With PBE+D3(BJ), we obtain for Mo3ReS8 (P-6m2) (+2.4% biaxial strain in the (0001) plane) a strain energy of 12.06 meV atom⁻¹ and a mean in-plane stress σ∥ (positive = tensile) of 4.426 GPa.

Calculations on HfZr2TiO8 (P-42m) with revTPSS yield a calculated band gap of 3.56 eV.